formula & case & theory & remark & result \\
\hline
hydroxylated α-Al2O3(0001), with 15.3 bridging OH per nm² & reaction O-H* + (O)2SiCl2* → (O)3SiCl* + HCl (later ligand exchange; following O-H* + SiCl4 → O-SiCl3* + HCl and then O-H* + O-SiCl3* → (O)2SiCl2* + HCl; the grafted Si is bonded to two O of the surface), 1.37 nm² cell & rev-vdW-DF2//r2SCAN+rVV10 & not checked against measurements & ΔE$_{rxn}$ (to separated products) 0.58 eV; energy of reaction to the adsorbed products, without desorption 0.15 eV; gaseous product desorption energy 0.44 eV \\
dissociation of adsorbed CH$_3$NH into adsorbed CH$_2$NH and H on Pt(111) & - & r2SCAN+rVV10//rev-vdW-DF2 & not checked against measurements & Δ$_r$E for separately adsorbed species -0.38 eV \\
transfer of one oxygen atom from HCHO* to the surface, leaving CH$_2$*, on Mo(110) initially covered with 2.3 Cp rings/nm² & simulation cell of 1.75 nm² in the surface plane & optB88-vdW//rev-vdW-DF2 & not checked against measurements & Δ$_r$E for separately adsorbed species -1.68 eV \\
Al(CH$_3$)I$_2$* dissociating to Al(CH$_3$)I* + I* on Al/Cu-terminated η2-CuAl(001) (b < c < a) & - & optB88-vdW//rev-vdW-DF2 & this method puts whole depositions too far uphill & Δ$_r$E for separately adsorbed species 0.10 eV \\
the reaction HI* → H* + I* on Ir(111) precovered with 2.9 PF3 per nm² & 1.03 nm² cell & r2SCAN+rVV10//rev-vdW-DF2 & not checked against measurements & Δ$_r$E for separately adsorbed species -1.88 eV \\
amorphous ZnSnO3 & reaction Sn-O + HF → Sn-F + H-O of one molecule with one Sn-O bond, at one 2 Å bond picked for a low transition state, with the attacked Sn bonded to 5 O, and the leaving O to 2 Sn and 1 Zn at angles of 126° and 132° to the bond & r2SCAN on r2SCAN+rVV10 geometries & the same calculation in r2SCAN+rVV10 missed its lab check on reaction energies; a learned potential made the glass; the search is unsure in glasses with a metal; the molecule falls apart with no barrier; the attacked bond doesn't fully break & energy of reaction from the separated gas molecule and glass, negative when energetically favored -0.04 eV \\
adsorbate-free Cu$_2$O(111) & etch step CF4(g) → CF3 (near the surface, with no covalent bond to it) + F (on 1 Cu), with the surface's Cu-Cu and Cu-Cu formed (CF4 breaking its C-F bond), periodic slab with a lateral area of 1.24 nm² & HSE06-D3(BJ)//r2SCAN+rVV10 & not checked against measurements; its electronic state is in doubt; the surface is metastable, as it has a lower form & reaction energy ΔE$_r$ (product relative to isolated reactants) 1.92 eV \\
germanium (100)-(2×1) with a single iodine on each dimer atom & etch step (*Ge)2(*GeI)GeI + I(g) → (*Ge)2GeI2 + *GeI• (I• breaking the Ge-Ge dimer bond), lateral cell area of 1.28 nm² & rev-vdW-DF2//r2SCAN+rVV10 & not checked against measurements; a ligand bridges two atoms, which the equation doesn't show; other bonds change too; the product isn't quite the equation's; without the halogen atom's spin-orbit coupling & ΔE from the separated reactants to the product -0.54 eV \\
the reaction Al(CH3)Cl* → Al(CH3)* + Cl* on Al-terminated D023-ZrAl3(110) & - & RPBE//rev-vdW-DF2 & this method puts whole depositions too far uphill & Δ$_r$E for separately adsorbed species -0.10 eV \\
reaction Co(acac)2* → Co(acac)* + acac* on Al/Co-terminated CoAl(110) & acac: acetylacetonate & r2SCAN+rVV10//rev-vdW-DF2 & this method puts whole depositions too far uphill; the energy of spin polarization is rev-vdW-DF2's; the program warned about an electronic state; may be bound too weakly, as this method favours another spin; the slab's lower magnetic state isn't used & Δ$_r$E for separately adsorbed species 0.06 eV \\
silicon (100)-(2×1) with a single fluorine on each dimer atom & etch step (*Ge)(*Si)SiF2 + F(g) → (*Ge)SiF3 + *Si• (F• breaking the Si-Si back bond; once the site has reacted with 1 F2; Ge in place of one of the site's Si neighbours), lateral cell area of 1.18 nm² & rev-vdW-DF2//r2SCAN+rVV10 & not checked against measurements; the path was followed in a higher electronic state & ΔE from the separated reactants to the product -4.17 eV \\
reaction TiCpCl3* → TiCpCl2* + Cl* on Si/Ti-terminated C54-TiSi2(131) (axes a < b < c) & - & rev-vdW-DF2 & this method puts whole depositions too far uphill & Δ$_r$E for separately adsorbed species -1.48 eV \\
SiCl$_2$OCH$_3$* decomposition to CH$_3$O* and SiCl$_2$* over the Si-terminated (210) facet of HfSi (lattice parameters ordered b < c < a) & - & RPBE//rev-vdW-DF2 & not checked against measurements & Δ$_r$E for separately adsorbed species 0.06 eV \\
elementary step CH$_3$OH* ⟶ CH$_3$O* + H* on a Ru(10$\bar{1}$5) surface precovered with trimethylenemethane, C(CH2)3, at 2.2 nm⁻² & 1.35 nm² cell, tmm: trimethylenemethane & rev-vdW-DF2 & not checked against measurements; the layer rearranges into a lower form than its reference; the layer has a lower arrangement that the search missed; the search may have missed a lower arrangement of the layer & Δ$_r$E for separately adsorbed species -0.89 eV \\
surface reaction SiH$_4$_ad → SiH$_3$_ad + H_ad on Si-terminated NiSi$_2$(111) in the presence of 13.0 coadsorbed Ni per nm² & simulation cell of 1.15 nm² in the surface plane & rev-vdW-DF2 & not checked against measurements & Δ$_r$E for separately adsorbed species -0.45 eV \\
bare bixbyite In2O3(111) & etch step *InCl + HCl(g) → *InCl-Cl + H (on 1 O) (HCl splitting its H-Cl bond; once the site has reacted with 1 HCl), 1.78 nm² cell & rev-vdW-DF2//r2SCAN+rVV10 & not checked against measurements; other bonds change too; the product isn't quite the equation's & reaction energy ΔE$_r$ (product relative to isolated reactants) -1.07 eV \\
LaAlO$_3$ in non-crystalline form & reaction La-O + HBr → La-Br + H-O of one molecule with one La-O bond, search over bonds of this kind, lowest result & rev-vdW-DF2 on r2SCAN+rVV10 geometries & the same calculation in r2SCAN+rVV10 missed its lab check on reaction energies; a learned potential made the glass; the search is unsure in glasses with a metal; the attacked bond doesn't fully break & energy of reaction from the separated gas molecule and glass, negative when energetically favored -1.04 eV \\
NH$_2$/H-terminated AlN(10$\bar{1}$0) (one NH$_2$ per surface Al, one H per surface N) & reaction N-H* + Ti(NMe2)4 → N-Ti(NMe2)3* + HNMe2 (first ligand exchange), periodic cell with a 0.93 nm² cross section & r2SCAN+rVV10 & not checked against measurements; other bonds change too & ΔE from infinitely separated reactants to infinitely separated products 0.50 eV; E(adsorbed products before desorption) − E(separated reactants) -0.35 eV; gaseous product desorption energy 0.84 eV \\
BSG (Si$_{30}$B$_8$O$_{72}$, B:Si = 4:15) & reaction B-O + H2 → B-H + H-O of one molecule with one B-O bond, attack on B in one BO3 unit, breaking a representative 1.36 Å bond to the O that bridges 1 B and 1 Si at 125° & PBE0-D3(BJ) on r2SCAN+rVV10 geometries & the same calculation in r2SCAN+rVV10 missed its lab check on reaction energies; the glass is a bond-switching model; the attacked bond doesn't fully break & energy of reaction from the separated gas molecule and glass, negative when energetically favored 0.81 eV \\
dissociation of adsorbed AlHI$_2$ into AlHI* and I* on Al-terminated Ni$_2$Al$_3$(10$\bar{1}$1) & - & optB88-vdW//rev-vdW-DF2 & this method puts whole depositions too far uphill & Δ$_r$E for separately adsorbed species -0.08 eV \\
reaction Rh(hfac)(a) + O(a) → Rh(CF$_3$C(O)CC(CF$_3$)O)(a) + OH(a) on Rh(100) & hfac: hexafluoroacetylacetonate & optB88-vdW//rev-vdW-DF2 & this method puts whole depositions too far uphill; a bond is so stretched that an adsorbate may be little more than its pieces; a ligand is bound by another atom than usual & Δ$_r$E for separately adsorbed species -0.12 eV \\
dissociation of adsorbed SiH$_2$I$_2$ into SiH$_2$I* and I* on Si-terminated CoSi$_2$(111) bearing 3.6 CO per nm² & simulation cell of 1.12 nm² in the surface plane & optB88-vdW//rev-vdW-DF2 & not checked against measurements & Δ$_r$E for separately adsorbed species -0.51 eV \\
reaction Ru(C6H6)(chd)* → Ru(chd)* + C6H6* on Al/Ru-terminated RuAl(110) & chd: 1,3-cyclohexadiene & RPBE//rev-vdW-DF2 & this method puts whole depositions too far uphill & Δ$_r$E for separately adsorbed species -1.51 eV \\
GaF3(01-12) at its fivefold site & ligand transfer F* + Ga(NMe2)3 → NMe2* + GaF(NMe2)2, which hands NMe2 to a top Ga atom (originally bonded to 5 F), 2.01 nm² cell & r2SCAN+rVV10 & not checked against measurements; other bonds change too & ΔE$_r$ from isolated reactants to desorbed products -0.47 eV; E$_{des}$ of the gaseous product 2.50 eV \\
NH$_3$* → NH$_2$* + H* on Ru/Si-terminated CsCl-type RuSi(110) with 10.3 Si/nm² preadsorbed & simulation cell of 0.97 nm² in the surface plane & optB88-vdW//rev-vdW-DF2 & not checked against measurements & Δ$_r$E for separately adsorbed species -0.22 eV \\
decomposition of MoO$_2$NBr* to MoO$_2$Br* + N* on the Mo/N-terminated (001) surface of β-Mo$_2$N & - & RPBE//rev-vdW-DF2 & this method puts whole depositions too far uphill & Δ$_r$E for separately adsorbed species -0.22 eV \\
a-SiOCN containing 11 at.% H (Si$_{40}$O$_{40}$N$_{18}$C$_{10}$H$_{14}$ cell) & reaction Si-C + H2S → Si-SH + H-C of one molecule with one Si-C bond, search over bonds of this kind, lowest result & r2SCAN on r2SCAN+rVV10 geometries & the same calculation in r2SCAN+rVV10 missed its lab check on reaction energies; the glass is a bond-switching model; includes a lasting rearrangement of the glass & energy of reaction from the separated gas molecule and glass, negative when energetically favored -2.16 eV \\
(000$\bar{1}$)-oriented 4H-SiC in which every outermost carbon atom carries one hydrogen atom & etch step (*Si)CH3 + *Si-H → *Si-*Si + CH4(g) (CH4 leaving, with a neighbour's H; once the site has reacted with 2 H2), periodic slab with a lateral area of 0.98 nm² & RPBE//r2SCAN+rVV10 & not checked against measurements; may include the relief of strain in an etched pit; on the hexagonally stacked one of this polytype's two terraces; other bonds change too & reaction energy to the pre-desorption adsorbed state -1.57 eV \\
dissociation of adsorbed CH$_3$CCHCCH$_3$ into CH$_3$CCHCCH$_2$* and H* on Al-terminated NiAl(100) & - & RPBE//rev-vdW-DF2 & not checked against measurements & Δ$_r$E for separately adsorbed species 0.21 eV \\
biaxially strained GaAs(110) (−1.5% in plane, otherwise clean) & reaction CH3* + H* → CH4(g) (recombinative desorption) at two bonded surface atoms (Ga-CH3 and As-H), 1.31 nm² slab cell & ωB97M-V//r2SCAN+rVV10 & not checked against measurements & energy of reaction to the separated products -0.13 eV; pre-desorption reaction energy (to adsorbed products) -0.34 eV; product desorption energy 0.21 eV \\
hydroxylated hexagonal La2O3(0001), with 10.0 OH per nm² & etch step *La + *OH + HCl(g) → *La-Cl + H2O(g) (HCl turning OH into H2O), 1.20 nm² cell & r2SCAN+rVV10 & not checked against measurements; the surface has many forms, and lower ones may exist; the surface is metastable, as it has a lower form & relative energy of the separated products (separated reactants = 0) -1.30 eV; ΔE$_{rxn}$ from isolated reactants to adsorbed products (before desorption) -1.68 eV \\
SiH$_3$CH$_3$* → CH$_3$* + SiH$_3$* step on Si-terminated tetragonal-phase MoSi$_2$(112) at an Cl pre-coverage of 8.1 nm⁻² & simulation cell of 1.24 nm² in the surface plane & rev-vdW-DF2 & not checked against measurements; the surface itself rearranges; the layer rearranges into a higher form than its reference, and a lower one may exist; the layer has a lower arrangement that the search missed; may include a further rebuilding of the surface & Δ$_r$E for separately adsorbed species 0.91 eV \\